SbSe$_{2}$ (0001) (P-3m1) was studied in r2SCAN+rVV10, where its surface energy equals 0.2 J/m². praseodymium pentaphosphide (P2$_{1}$/m) was studied in DFT (r2SCAN), where its r2SCAN λ$_{ep}$ at 0.1 e⁻/atom doping equals 0.38, its α²F-weighted log-average phonon energy from r2SCAN with 0.1 excess electrons per atom equals 20.2 meV, its superconducting critical temperature T$_{c}$ at an electron doping of 0.1 per atom (anisotropic theory, r2SCAN) equals 0.6 K and its r2SCAN superconducting T$_{c}$ for n-type doping of 0.1 electrons/atom equals 0.6 K. Within r2SCAN+rVV10, magnesium zinc telluride (Mg$_{3}$ZnTe$_{4}$) (P-43m) is found to have a hydrostatic piezoelectric charge coefficient of 0.0 pC/N, a highest piezoelectric charge constant in shear of 4.94 pC/N and a maximum thickness-shear electromechanical coupling coefficient k² of 0.7 %. Within DFT (r2SCAN), NdAlTeO6 (P-31c) (remark: 4f moments left out) is found to have a magnetic moment of 0.0 μB/atom. platinum vanadium oxide (PtVO$_{3}$) (P-1) was studied in r2SCAN+U, where its site magnetic moment (max.) equals 0.84 μ_B, its μ_0M_s equals 0.00 T and its magnetic energy difference ΔE = E$_{other}$ − E$_{FM}$ (lowest-energy other order) equals -2 meV per magnetic atom. Within DFT (r2SCAN), zinc aluminum sulfide (Fd-3m) is found to have a lattice contribution to the thermal conductivity at 300 K, maximized over direction (Boltzmann equation, r2SCAN functional) of 11.78 W m⁻¹ K⁻¹. Within HSEsol, of the electrons alone, at long wavelengths, magnesium cadmium telluride (Mg$_{3}$CdTe$_{4}$) (P-43m) is found to have a birefringence of 0.000 and a refractive index (RI) of 2.347. h-yttrium indate was studied in hybrid DFT (HSE06), where its a-axis lattice thermal conductivity at 300 K (BTE, HSE06) equals 11.21 W m⁻¹ K⁻¹, its lattice thermal conductivity along the b axis at 300 K from the Boltzmann transport equation with HSE06 equals 11.21 W m⁻¹ K⁻¹, its component of the lattice thermal conductivity tensor along c at 300 K (DFT-HSE06, BTE) equals 12.17 W m⁻¹ K⁻¹, its Λ at κ$_{cum}$/κ$_{L}$ = 0.5 (HSE06 phonon BTE, 300 K) equals 87.5 nm, its κ$_{L}$,avg (300 K, isotopically pure, BTE, HSE06) equals 11.54 W m⁻¹ K⁻¹ and its four-phonon scattering fraction for heat-carrying phonons at 300 K (BTE, HSE06) equals 3.2 %. La3Ni2Si2N3 (I4/mmm) was studied in phonons alone in r2SCAN, at 300 K, where its electron λ$_{mfp}$ (300 K, r2SCAN, any SOC correction applied) equals 6.8 nm and its ρ$_{ph}$(300 K) from r2SCAN with any SOC correction equals 27.24 μΩ-cm. Within r2SCAN+rVV10, monoclinic dysprosium(III) oxide (401) is found to have a surface energy of 1.3 J/m². Within r2SCAN+rVV10, the Mg-Ag compound Mg$_{3}$Ag$_{2}$ (I4/mmm) is found to have a bulk modulus K of 63 GPa. Within r2SCAN with spin-orbit coupling, by independent particles and with the shift to HSE06's gap, lead titanium oxide (Pb$_{2}$Ti$_{3}$O$_{8}$) (C2/m) (gap: HSE06, wavelength: 589, thickness: 500) is found to have a spread in the absorption edge across light polarizations with SOC of 0.14 eV, an absorption coefficient at 589 nm with SOC of 0 per μm, an upper limit of solar power conversion efficiency (PCE) for a 500 nm film with SOC included of 1.4 %, a high-frequency dielectric constant in the independent-particle approximation with spin-orbit coupling of 5.36 and a V$_{d}$ (with SOC) of 15.9.